Simulation summary

Crystal  Symmetry  Functional  Remark  Formation enthalpy [eV atom⁻¹]
CaCuAs (calcium copper arsenide)  P-62m, no. 189  PET-MAD-S 1.6 (machine-learned potential)  -  -0.85
GaAl4P4As  I-4  PBEsol+D3(BJ)  -  -0.45
CrIn  P4/nmm  MACE-MPA-0 (machine-learned potential)  not the ground state  0.27
BeZn3TeS3  Ima2, no. 46  r2SCAN  -  -0.83